Task: estimate the HSE06 hybrid DFT result for an interstitial molybdenum atom (Mo<sub>i</sub>) in monoclinic HfO<sub>2</sub> (space group P2<sub>1</sub>/c) (spin-polarized, total moment 1 μB at charge state +3 and 2 μB at charge state +2, not the lowest-energy structure but a metastable one at charge state +3) (remark: such values missed their lab check).
Answer: emission linewidth at 0 K for electron capture by the +3 charge state 0.52 eV

Q: What does HSE06 hybrid DFT give for the gallium–vacancy pair (Ga<sub>Si</sub>–v<sub>Si</sub>) in Si (M<sub>tot</sub> = 0 μ_B at q = +1, M<sub>tot</sub> = 1 μ_B at q = 0) (remark: such values missed their lab check)?
A: The emission linewidth at 0 K for electron capture by the +1 charge state is 0.10 eV.

Task: estimate the DD-r2SCAN result for a nitrogen self-interstitial (N<sub>i</sub>) in GaN (gallium nitride) (M<sub>tot</sub> = 1 μ_B at q = +2, M<sub>tot</sub> = 2 μ_B at q = +1) (remark: such values missed their lab check).
Answer: emission linewidth at 0 K for electron capture by the +2 charge state 0.54 eV

Q: What does HSE06 hybrid DFT give for an interstitial rhodium atom (Rh<sub>i</sub>) in 4H-SiC (M<sub>tot</sub> = 1 μ_B at q = +2, M<sub>tot</sub> = 2 μ_B at q = +1) (remark: the spin is unsure; such values missed their lab check)?
A: The emission linewidth at 0 K for electron capture by the +2 charge state is 0.36 eV.

Q: What does r2SCAN meta-GGA give for Hf on Si's site next to a vacancy of O in α-quartz SiO2 (space group P3221) (net spin 0 μB at charge 0 and 1 μB at charge -1) (remark: the same atoms are lower as another defect; such values missed their lab check)?
A: The free-to-bound emission linewidth at 0 K (hole capture in charge state -1) is 0.60 eV.

Q: What does DD-r2SCAN give for a substitutional ruthenium impurity at the zirconium site (Ru<sub>Zr</sub>) in monoclinic ZrO<sub>2</sub> (space group P2<sub>1</sub>/c) (M<sub>tot</sub> = 1 μ_B at q = -1, M<sub>tot</sub> = 0 μ_B at q = -2) (remark: such values missed their lab check)?
A: The emission linewidth at 0 K for electron capture by the -1 charge state is 0.50 eV.

Q: What does DD-r2SCAN give for an interstitial zinc atom (Zn<sub>i</sub>) in zinc blende Si<sub>0.5</sub>Ge<sub>0.5</sub> (ordered-alloy cell, N↑ − N↓ equivalent to 0 μB with defect charge +2 and 1 μB with defect charge +1) (remark: such values missed their lab check)?
A: The emission linewidth at 0 K for electron capture by the +2 charge state is 0.05 eV and the free-to-bound emission linewidth at 0 K (hole capture in charge state +1) is 0.05 eV.

Q: What does HISS give for an interstitial ruthenium atom (Ru<sub>i</sub>) in α-Al<sub>2</sub>O<sub>3</sub> (space group R-3c) (spin-polarized, total moment 1 μB at charge state +3 and 0 μB at charge state +2, not the lowest-energy structure but a metastable one at charge state +2) (remark: such values missed their lab check)?
A: The emission linewidth at 0 K for electron capture by the +3 charge state is 0.76 eV and the free-to-bound emission linewidth at 0 K (hole capture in charge state +2) is 0.75 eV.

Task: estimate the r2SCAN meta-GGA result for a substitutional rhenium impurity at the silicon site (Re<sub>Si</sub>) in β-Si<sub>3</sub>N<sub>4</sub> (spin-polarized, total moment 0 μB at charge state -1 and 1 μB at charge state -2, not the lowest-energy structure but a metastable one at charge state -1) (remark: one charge is never the lowest (negative U); such values missed their lab check).
Answer: emission linewidth at 0 K for electron capture by the -1 charge state 0.49 eV and free-to-bound emission linewidth at 0 K (hole capture in charge state -2) 0.50 eV

Q: What does HSE06 hybrid DFT give for Mn on Hf's site in HfZrO4 (space group Pc) (net spin 2 μB at charge +1 and 3 μB at charge 0) (remark: the spin is unsure; may be a broken-symmetry spin state; such values missed their lab check)?
A: The emission linewidth at 0 K for electron capture by the +1 charge state is 0.51 eV.

Q: What does HISS give for silver on a lattice site (Ag<sub>Ge</sub>) in Ge (M<sub>tot</sub> = 1 μ_B at q = -2, M<sub>tot</sub> = 0 μ_B at q = -3) (remark: such values missed their lab check)?
A: The free-to-bound emission linewidth at 0 K (hole capture in charge state -3) is 0.08 eV.